Computed values

Within DFT-PBEsol, an Ag1 S1(010) slab (C2/c) (t$_{film}$ = 4.2 Å) is found to have a γ$_{surf}$ of 0.79 J/m².

Al2In2PAs3 (Amm2) was studied in DFT (LDA), where its average volume per atom equals 24.1 Å³/atom.

C1 Ge2 Si3 (Cm) was studied in DFT-PBEsol, where its DOS within ~0.4 eV of E$_{F}$ equals 0.099 states/eV per atom.

a Hf1 N3 Ti1 V1(010) slab (Imm2) (t$_{film}$ = 8.7 Å) was studied in optB88-vdW, where its work function equals 2.99 eV.

The neutral Sn$_\text{Si}$ defect (site 3 of 3) in Ge2 N8 Si3 Sn1 (Pm) (supercell size: 28 atoms, reference: pure elements) was studied in DFT-PBE, where its formation energy E$_{f}$ equals 3.13 eV.

Ba1 O3 Ti1 (Pm) was studied in DFT-PBEsol, where its lattice parameter along the a axis equals 4.026 Å, its b equals 3.961 Å and its lattice parameter c equals 4.028 Å.

Within DFT-PBEsol, a Ba2 La1 O6 Ta1(010) slab (C2/m) (t$_{film}$ = 9.1 Å) is found to have a γ$_{surf}$ of 1.18 J/m².

A two-dimensional structure of Hf2 S5 Se3 Zr2 (Cm) (2L) was studied in DFT (LDA), where its direction-averaged hole mass m$_{h}$ (harmonic mean) equals 0.173 m_0.

a beta-Ag$_{2}$Te(010) slab (t$_{film}$ = 8.8 Å) was studied in DFT-r2SCAN, where its EA equals 4.75 eV.

Within PBE+D3(BJ), the neutral Va$_\text{Se}$ defect in S2 Se2 V1 W1 (P$\bar{6}$m2) (supercell size: 24 atoms, reference: pure elements) is found to have a formation energy E$_{f}$ of 2.85 eV.

Within DFT-PBE, an Al2 As1 P1(11$\bar{2}$0) slab (R3m) (t$_{film}$ = 7.9 Å) is found to have a computed direct band gap of 1.495 eV.

Within DFT-PBE, SnSiO4 (C2) is found to have a K$_{0}$ of 18 GPa.